Computed values

compound, symmetry, system, functional, result
10H-SiC, P3m1, "[0001] axis strained by +2%, remaining dimensions unchanged", Vashishta (force field), elastic strain energy 5.360 meV per atom; uniaxial normal stress (compression negative) 8.021 GPa
HfZrSiGe, Pm, -1% equibiaxial strain in (001), PET-MAD-S 1.6 (machine-learned potential), elastic strain energy 2.611 meV per atom; mean in-plane stress (negative in compression) -2.344 GPa
AlInGa2S6, R3, -1.2% equibiaxial strain in (0001), PET-OMat-S (machine-learned potential), elastic strain energy 3.142 meV per atom; mean in-plane stress (negative in compression) -2.171 GPa
InGa2N3, I-4m2, -1% axial strain in the [001] direction, GFN1-xTB (tight binding), elastic strain energy 0.350 meV per atom; uniaxial normal stress (compression negative) -0.785 GPa
TaRu, P4/mmm, +2% equibiaxial strain in (110), PET-OMAD-S (machine-learned potential), elastic strain energy 10.16 meV per atom; mean in-plane stress (negative in compression) 4.959 GPa
Li2TaNbO6, R-3, -0.75% axial strain in the [1-100] direction, DFT (PBE), elastic strain energy 0.497 meV per atom; uniaxial normal stress (compression negative) -1.651 GPa
Y2Mn2O7, Fd-3m, "+1.5% biaxial strain in the (001) plane, other dimensions held", SevenNet-l3i5 (machine-learned potential), elastic strain energy 6.719 meV per atom; mean in-plane stress (negative in compression) 6.046 GPa
In7P6As, Imm2, "[001] axis strained by -1.5%, remaining dimensions unchanged", PET-OMat-S (machine-learned potential), elastic strain energy 1.545 meV per atom; uniaxial normal stress (compression negative) -1.245 GPa